Q: What does r2SCAN+D4 give for Ca2GaSi in Amm2?
A: The DOS within ~0.2 eV of EF is 0.289 states/eV per atom and the average band velocity magnitude at EF is 4.560 10⁵ m/s.

Task: estimate the MVS result for the (101) surface of bct Sn in I4/mmm (10.3 Å film) (remark: doubtful).
Answer: DOS within ~0.2 eV of EF 0.490 states/eV per atom

Q: What does GGA-PBEsol give for the (0001) facet of neptunium(III) bromide in P63/m (8.7 Å film)?
A: The average nearest-neighbor distance is 2.877 angstrom, the slab thickness between the outermost nuclei is 10.37 angstrom and the shortest interatomic distance is 2.876 angstrom.

Task: estimate the HLE17 result for the (100) surface of VPd2 in Immm (6.7 Å film).
Answer: magnetic moment 0.99 Bohr magnetons per atom

Q: What does r2SCAN+D3(BJ) give for a Sb substitutional on Bi (Sb_{Bi}) (site 2 of 2) in Sr3BiO6 in R-3 (1 in 4)?
A: The DOS within ~0.4 eV of EF is 0.899 states/eV per atom.

Task: estimate the rVV10 result for VSn2Se6 in R-3 (remark: not the ground state; doubtful; without LO-TO splitting).
Answer: highest-frequency Γ mode without LO–TO splitting 207 cm-1

Task: estimate the HSE result for ordered LaPdSi1.5Ge0.5 in Amm2.
Answer: theoretical E_gap 0.00 eV

Task: estimate the r²SCAN result for a neutral Sr self-interstitial (Sr_{i}) in SrRuCoO6 in P312 (27-atom cell).
Answer: largest host-atom relaxation distance 0.506 angstrom

Q: What does r²SCAN give for a neutral Ti vacancy (V_{Ti}) (site 2 of 2) in Ti2Mn2Ir2AlGe in P-4m2 (32-atom cell, from the pure elements)?
A: The defect formation energy is 0.13 eV.

Task: estimate the GGA-PBEsol result for a (10-10)-oriented film of Fe6Co5Ni (about 10 Å thick ({211} on the underlying cubic axes), with Mo for the outermost Fe) (remark: doubtful: the cells may differ in a second way, such as a distortion that only some of them made, so their differences needn't come from the stated change).
Answer: magnetic moment 1.49 Bohr magnetons per atom

Q: What does DFT-LDA give for N substituting for As in In2AsSb in P4/nmm (1 in 8)?
A: The DOS within ~0.4 eV of EF is 0.370 states/eV per atom.

Q: What does HSE give for MnNiSe4 in C2/m (remark: doubtful)?
A: The theoretical E_gap is 0.00 eV.

Q: What does HSE give for the (11-20) facet of CsSnSbBr6 in P312 (11.2 Å film)?
A: The ionisation energy is 6.83 eV.

Q: What does HSE give for a neutral Bi-on-Sb antisite in Ge2BiSbSe5 in Cm (36-atom cell)?
A: The theoretical maximum bandgap in the neighbourhood of the Fermi energy is 0.454 eV and the theoretical occupied-unoccupied gap is 0.454 eV.

Task: estimate the r2SCAN+rVV10 result for a Ga substitutional on Sn (Ga_{Sn}) in ordered Sn0.25Si0.75 in C2/m (25% Ga).
Answer: DOS within ~0.4 eV of EF 0.090 states/eV per atom

Q: What does r²SCAN give for a neutral Ge vacancy (V_{Ge}) in Co7Ge in Pmm2 (32-atom cell)?
A: The DOS within ~0.4 eV of EF is 0.827 states/eV per atom, the spin polarisation of the electronic states near the Fermi level is -65.23 %, the cell spin magnetic moment is 49.1 μ_B and the largest on-site spin moment is 1.946 μ_B.

Q: What does r²SCAN give for the (10-10) facet of Y3Pd2Zn in P-3m1 (8.5 Å film)?
A: The vacuum work function is 3.27 eV.

Q: What does DFT-LDA give for Co11Pb4Si in Pm-3m?
A: The heat of formation is 0.40 eV/atom.

Q: What does r2SCAN+SOC give for the (001) facet of ScPtIn2 in Cmcm (15.1 Å film) (remark: doubtful: it includes the strain energy of another functional's geometry)?
A: The surface energy per unit area is 1.28 J/m2.

Task: estimate the PBEsol+SOC result for UPt3 in P63/mmc (remark: doubtful).
Answer: magnetic moment 0.21 Bohr magnetons per atom

Task: estimate the PBEsol+SOC result for Li3SmBi2 in P-3m1.
Answer: DOS within ~0.2 eV of EF 1.798 states/eV per atom, largest on-site spin moment 5.379 μ_B and largest magnitude of the atomic orbital moment μL 2.118 μ_B

Task: estimate the DFT-LDA result for La2Zn6Ge3 in P-62m.
Answer: DOS within ~0.4 eV of EF 0.180 states/eV per atom

Task: estimate the rVV10 result for a neutral Te vacancy (V_{Te}) in ordered HfS0.5Se1.25Te0.25 in Pm (48-atom cell) (remark: doubtful).
Answer: cell spin magnetic moment 0.355 μ_B and largest on-site spin moment 0.033 μ_B

Task: estimate the HSE06+BSE result for a nanosheet of tungsten(IV) telluride in P-6m2 (1 layer).
Answer: ground-state direct-exciton binding energy 0.388 eV and optical gap (lowest bright exciton) 1.086 eV